With r2SCAN+rVV10, we obtain for Si(OEt)4 adsorbed on Si(100)-(2×1), with one H on each dimer atom (undissociated, 0.85 molecules/nm²) a shortest nonbonded distance from adsorbate O to surface H of 2.48 Å.